InBN2 (space group I-42d) by LAK → effective mass of electrons 0.33 m0